Simulation summary

[r2SCAN+U+rVV10] CrMnTlCl₆ (space group F-43m): magnetic moment per atom = 0.89 μ_B/atom
[r2SCAN+rVV10] WHfK₄P₄ (space group I222): magnetic moment per atom = 0.00 μ_B/atom
[r2SCAN+U] lithium hexafluoroferrate(III) (Li₃FeF₆) (space group R3) (remark: the magnetic order is undecided): magnetic moment per atom = 0.00 μ_B/atom
[GGA-PBEsol] RhScH (space group P4/mmm): magnetic moment per atom = 0.00 μ_B/atom
[r2SCAN+rVV10] PbSr₃Se (space group Pm-3m): magnetic moment per atom = 0.00 μ_B/atom
[r2SCAN+U] MnBeF₄ (space group I-42m): magnetic moment per atom = 0.00 μ_B/atom
[r²SCAN] CuSrTeF (space group P4/nmm): magnetic moment per atom = 0.00 μ_B/atom
[r2SCAN+rVV10] VScBa₂O₆ (space group Fm-3m): magnetic moment per atom = 0.00 μ_B/atom
[r²SCAN] LuCsO₂ (space group R3): magnetic moment per atom = 0.00 μ_B/atom
[GGA-PBEsol] Zn₄PdMg₃Sr₂ (space group Pmm2): magnetic moment per atom = 0.00 μ_B/atom
[r²SCAN] Al₄As₂O₉ (space group P-3c1): magnetic moment per atom = 0.00 μ_B/atom
[r2SCAN+rVV10] Li4CdN2 (space group R3m): magnetic moment per atom = 0.00 μ_B/atom